Computed values

| Compound | System | Method | Remark | Impurity segregation energy, bulk Mo interstitial site as zero (negative = exothermic segregation) [eV] |
|---|---|---|---|---|
| sigma-9 (221)[1-10] symmetric tilt grain boundary in bcc Mo containing O | solute on the Mo site 2.1 Å away from the interface plane, boundary area of 0.89 nm² per solute atom | DFT-r2SCAN | this method missed its lab check | -2.25 |